First-principles data

When the (010) surface of InAl3N4 (Cm) (8.0 Å film) is calculated with r²SCAN (remark: doubtful: it includes the strain energy of another functional's geometry), the γ<sub>surf</sub> is 2.00 J/m2.
We ran rSCAN on a (11-20)-oriented surface of HfSe (P-6m2) (3.5 Å thick layer) (remark: doubtful: it includes the strain energy of another functional's geometry) and found that its γ<sub>surf</sub> is 1.22 J/m2.
When the (001) surface of HfTi2N3 (Immm) (4.6 Å film) is calculated with RPBE (remark: doubtful: it includes the strain energy of another functional's geometry), the γ<sub>surf</sub> is 2.65 J/m2.
We ran GGA-PBEsol on the (10-10) surface of FeBC (P63mc) (7.1 Å film) (remark: doubtful: it includes the strain energy of another functional's geometry) and found that its γ<sub>surf</sub> is 2.55 J/m2.
We ran GGA-PBEsol on a (110)-oriented surface of rock-salt barium monotelluride (Fm-3m) (19.7 Å thick layer) and found that its γ<sub>surf</sub> is 0.56 J/m2.
We ran GGA-PBEsol on the (001) surface of PbWS4 (I41/a) (7.8 Å film) and found that its γ<sub>surf</sub> is 0.12 J/m2.
When a (10-10)-oriented surface of L11 CuPt (6.3 Å thick layer) is calculated with WC (remark: doubtful: it includes the strain energy of another functional's geometry), the γ<sub>surf</sub> is 2.12 J/m2.
We ran MEAM (force field) on a (11-20)-oriented surface of PtNi (P-6m2) (8.2 Å thick layer) and found that its γ<sub>surf</sub> is 2.03 J/m2.